Q: What does r2SCAN+U give for Ca2MnMoO6 (#14)?
A: The crystallographic density Dx is 4.56 g/cc and the energy relative to competing phases is -2 meV/atom.

Task: estimate the HSE06 result for Sr3Pr4O9 (#164) (remark: 4f levels left out).
Answer: computed minimum direct energy gap 5.21 eV

Task: estimate the r2SCAN result for BaSc3HfGeN3 (#63).
Answer: net magnetic moment μ 0.00 Bohr magnetons per atom

Task: estimate the r2SCAN+rVV10 result for CaAl2P2 (#194).
Answer: compression modulus 75 GPa

Q: What does r2SCAN give for BaTe2O7 (#19)?
A: The G-modulus is 29 GPa and the elastic modulus (E) is 78 GPa.

Task: estimate the r2SCAN+rVV10 result for KSrAuTe (#123).
Answer: V/N 36.2 Å^3/atom

Q: What does r2SCAN give for KNaLa2TiVO8 (#99)?
A: The formation energy per atom is -3.10 eV per atom.

Q: What does r2SCAN give for K3Sc10S15 (C2/m)?
A: The compression modulus is 49 GPa.

Task: estimate the r2SCAN+rVV10 result for CsBi2CuSe4 (#36).
Answer: V/N 29.0 Å^3/atom

Q: What does r2SCAN give for Sr2CaB2N4 (#166)?
A: The V/N is 15.4 Å^3/atom.

Q: What does r2SCAN give for ZnBeO2 (#26)?
A: The formation energy per atom is -2.25 eV per atom.

Task: estimate the r2SCAN result for the (10-14) SrCaBiTaO6 surface (#146) (remark: may be polar).
Answer: E_surf 1.04 J m⁻²

Q: What does r2SCAN give for the (001) surface of Mg7RuMo16O56 (P1)?
A: The E_surf is 0.24 J m⁻².

Task: estimate the r2SCAN result for the (0001) Zr6Pb3C4 surface (#187).
Answer: vacuum work function 3.37 eV

Q: What does r2SCAN give for Ti2ZnBi (P4/mmm)?
A: The maximum magnetic moment on an individual atom is 0.98 Bohr magnetons, the magnetization is 0.00 T, the absolute value of the spin polarization at EF is 0.00 % and the ferromagnetic stabilization energy relative to the lowest competing magnetic order is -11.9 meV per magnetic atom.

Task: estimate the r2SCAN+rVV10 result for the (20-21) 6H-SiC surface (remark: may be polar).
Answer: E_surf 3.80 J m⁻²
Measurements on SiC (hexagonal, P63mc) find a mean surface energy of 3 J/m².

Task: estimate the r2SCAN result for Bi2Nb3S6 (#193).
Answer: computed band gap 0.00 eV

Q: What does r2SCAN give for the (201) surface of AgCu4ZnO8 (Cm)?
A: The E_surf is 0.90 J m⁻².

Task: estimate the r2SCAN+rVV10 result for CsSc3Zr4N8 (#156).
Answer: G-modulus 112 GPa and elastic modulus (E) 279 GPa

Task: estimate the r2SCAN result for Bi2Ge2O7 (#12).
Answer: computed band gap 2.43 eV

Task: estimate the r2SCAN+rVV10 result for the (001) Zn3SbTe2 surface (#9).
Answer: E_surf 0.43 J m⁻²

Q: What does r2SCAN give for Mg4CrRhV6O16 (R-3m)?
A: The G-modulus is 66 GPa and the elastic modulus (E) is 175 GPa.

Q: What does r2SCAN+rVV10 give for LaSbSe (#129) (face: (1 0 0))?
A: The (100) surface energy (lowest-energy termination) is 0.92 J m⁻².

Q: What does r2SCAN give for La2TeO6 (#4)?
A: The formation energy per atom is -2.71 eV per atom.

Task: estimate the r2SCAN result for HoPdSb (#62).
Answer: V/N 21.8 Å^3/atom

Q: What does r2SCAN give for NdAlF6 (#148)?
A: The formation energy per atom is -4.08 eV per atom.

Task: estimate the r2SCAN+rVV10 result for LiHCO3 (#4).
Answer: formation energy per atom -1.65 eV per atom

Q: What does r2SCAN give for LaWSbO6 (P21/c)?
A: The V/N is 15.1 Å^3/atom.

Q: What does r2SCAN give for a neutral nitrogen vacancy defect in Hf17TiO19N11 (#8) (N-rich chemical potentials)?
A: The formation energy E_f is 4.73 eV.

Task: estimate the learned potential, on a structure that it relaxed and DFT didn't result for the (001) CsNb2O5 surface (#62) (slab: large).
Answer: MLIP adsorption energy of CO at the MLIP-relaxed geometry, without DFT relaxation -0.26 eV

Task: estimate the r2SCAN result for Ag3CrGe12Te16 (R3m).
Answer: crystallographic density Dx 6.34 g/cc, energy relative to competing phases 52 meV/atom, cohesive energy (E_coh) 3.03 eV per atom and electronic density of states at the Fermi level N(EF) 0.25 per eV per atom

Q: What does r2SCAN give for AgPHSF (#14)?
A: The V/N is 17.3 Å^3/atom.